DFT results

Task: estimate the rev-vdW-DF2 result for CuInClBr (space group Amm2).
Answer: formation energy -0.5 eV/atom